First-principles data

Formula; System; Functional; Remark; Result
fivefold-coordinated site on the α-AlF3 (01-12) surface; "ligand transfer F* + AlCl(CH3)2 → Cl* + AlF(CH3)2, which hands Cl to a top Al atom (originally bonded to 5 F; already with 2 Cl in place of as many F), surface area of 1.92 nm² per cell"; RPBE//r2SCAN+rVV10; "r2SCAN+rVV10 missed its lab check on barriers; a higher saddle may lie on the way; a lower path may exist; other bonds change too; the barrier may be largely the molecule's release from another site; the ligand ends on another atom"; highest overall barrier between any state and a later state, with the desorption step counted 2.58 eV
a-SiO2, surface OH number density = 4.1 per nm²; etch step (*O)2Si(OH)2 + HF(g) + H2O(g) → (*O)SiF(OH)2 + *OH + H2O(g) (HF breaking the Si-O back bond, with H2O as the proton's relay), initial first coordination shell of one Si: four O neighbors at 1.60, 1.63, 1.64, 1.64 Å, in-plane cell area 1.45 nm²; HSE06-D3(BJ)//r2SCAN+rVV10; "r2SCAN+rVV10 missed its lab check on barriers; a better way to the gas may need less; one patch of a glass that a learned potential made; one site of one small amorphous model; the surface is metastable, as it has a lower form"; highest overall barrier between any state and a later state, with the desorption step counted 1.00 eV
near-surface diffusion of atomic Cl into the Rh(110) slab; Cl at 1.6 atoms/nm², initial state the most stable surface site, final state the most stable site 2.15–4.3 Å beneath the surface; RPBE on rescaled rev-vdW-DF2 geometries; "not checked against measurements; a lower route may have been missed"; ZPE-uncorrected overall barrier 7.64 eV
near-surface diffusion of atomic N into the Mo(111) slab; N coverage 5.8 nm⁻² (3 per cell), least strongly bound atom, lowest-energy adsorption site → lowest-energy subsurface site (depth ≤ 2.15 Å), others stay on the surface; BEEF-vdW on rescaled rev-vdW-DF2 geometries; not checked against measurements; ZPE-uncorrected overall barrier 2.66 eV
outward diffusion of O at the Al/Ru-terminated RuAl(110) surface; the most weakly bound atom of an adsorbed layer of 10.5 O atoms/nm² (8 per cell), with the others left on the surface, from its most stable site 2.15 to 4.3 Å deep to that up to 2.15 Å deep; rev-vdW-DF2; not checked against measurements; "ZPE-uncorrected overall barrier 0.86 eV; zero-point energy (ZPE) contribution to the activation barrier -0.02 eV; prefactor of the rate constant at 300 °C 5.8e+12 s⁻¹"
GaF3(01-12) at its sixfold site; ligand transfer F* + SiHCl(CH3)2 → Cl* + SiHF(CH3)2, which hands Cl to a top Ga atom (originally bonded to 6 F), 2.01 nm² cell; HSE06-D3(BJ)//r2SCAN+rVV10; "r2SCAN+rVV10 missed its lab check on barriers; a lower path may exist; a more strongly bound state lies off this path"; highest overall barrier between any state and a later state, with the desorption step counted 1.21 eV
hydroxylated m-HfO2(-111) (2.3 terminal OH nm⁻², 2.3 bridging OH nm⁻²); reaction O-H* + SiH2(NHtBu)2 → O-SiH2(NHtBu)* + tBuNH2 (first ligand exchange), in-plane supercell area of 1.31 nm²; rev-vdW-DF2//r2SCAN+rVV10; "r2SCAN+rVV10 missed its lab check on barriers; a more strongly bound state lies off this path; the gas binds more strongly elsewhere, from where a barrier would be higher; the path ends above the lowest product, and the step's own rise may be far lower; the saddle may be that of another motion"; overall barrier height including desorption, max(E_j − E_i) over all states i and later states j 0.82 eV
inward diffusion of O on Si/Ti-terminated TiSi2 (C54) (131); axes a < b < c, the most weakly bound atom of an adsorbed layer of 9.5 O atoms/nm² (7 per cell), with the others left on the surface, from its most stable site on the surface to that up to 2.15 Å deep; RPBE on rescaled rev-vdW-DF2 geometries; not checked against measurements; ZPE-uncorrected overall barrier 1.15 eV
hydroxylated monoclinic ZrO2(-111) surface with a bridging OH density of 4.5 nm⁻²; reaction O-H* + ZrCp(NMe2)3 → O-Zr(C5H5)(NMe2)2* + HNMe2 (first ligand exchange), A = 1.33 nm² per surface cell; HSE06-D3(BJ)//r2SCAN+rVV10; "r2SCAN+rVV10 missed its lab check on barriers; the path ends above the lowest product, and the step's own rise may be far lower; the saddle covers only part of the step; the saddle may be that of another motion"; energetic span δE, max(E_j − E_i) with state j after state i, desorption included 0.32 eV
outward O diffusion at the Si-terminated (112) surface of tetragonal WSi2; O coverage 4.8 nm⁻² (4 per cell), least strongly bound atom, lowest-energy site at depth 2.15–4.3 Å → lowest-energy subsurface site at depth ≤ 2.15 Å, others stay on the surface; rev-vdW-DF2; "not checked against measurements; a lower route may have been missed"; "ZPE-uncorrected overall barrier 0.68 eV; zero-point energy (ZPE) contribution to the activation barrier -0.03 eV"
near-surface diffusion of atomic N into the Cu(110) slab; 1.8 N atoms per nm², from the lowest-energy adsorption site to the lowest-energy subsurface site at depth ≤ 2.15 Å; RPBE on rescaled rev-vdW-DF2 geometries; the same calculation in rev-vdW-DF2 missed its lab check; ZPE-uncorrected overall barrier 0.63 eV
fluorinated wurtzite ZnO(10-10), with 11.9 F per nm²; ligand transfer F* + ZrCl4 → Cl* + ZrFCl3, which hands Cl to a top Zn atom (originally bonded to 4 F and 1 O), 1.34 nm² cell; rev-vdW-DF2//r2SCAN+rVV10; "r2SCAN+rVV10 missed its lab check on barriers; a higher saddle may lie on the way; a more strongly bound state lies off this path; the surface is metastable, as it has a lower form"; highest overall barrier between any state and a later state, with the desorption step counted 1.11 eV
S diffusing outward at the Ti(0001) surface; 1.9 S atoms/nm², from the most stable subsurface site within 2.15 Å of the surface to the most stable surface site; RPBE on rescaled rev-vdW-DF2 geometries; "not checked against measurements; magnetic, but relaxed without spin; a whole plane shifted sideways, so it may depend on the slab's size"; ZPE-uncorrected overall barrier 0.18 eV
near-surface diffusion of B deeper into Ni/Si-terminated NiSi(010); lattice parameters b < a < c, 1.7 B atoms per nm², most stable surface site → most stable site 0–2.15 Å deep; RPBE on rescaled rev-vdW-DF2 geometries; not checked against measurements; ZPE-uncorrected overall barrier 1.21 eV
bare InP(110) surface; "etch step *PH2 + *PH → *P + PH3(g) (PH3 forming from PH2 and a neighbouring PH; once the site has reacted with 3 HCl), surface area of 1.47 nm² per cell"; rev-vdW-DF2//r2SCAN+rVV10; "not checked against measurements; a better way to the gas may need less; a higher saddle may lie on the way; the initial surface may have a lower form; the reference surface relaxed to a lower form; the saddle covers only a later part of the step"; highest overall barrier between any state and a later state, with the desorption step counted 1.28 eV
inward diffusion of S at the ferromagnetic Co(0001) surface; S at 2.1 atoms/nm², initial state the most stable surface site, final state the most stable site 2.15–4.3 Å beneath the surface; RPBE on rescaled rev-vdW-DF2 geometries; "not checked against measurements; the saddle leads to a state with a displaced host atom"; ZPE-uncorrected overall barrier 4.43 eV